We ran DFT (PBEsol) on CrWMn2O8 in C2/m (2 + 2 superlattice) and found that its largest spin moment on one atom is 4.094 μB.
We ran DFT-LDA on Y6Ga2CN in P4/mmm (1 + 1 superlattice) and found that its calculated band gap is 0.00 eV.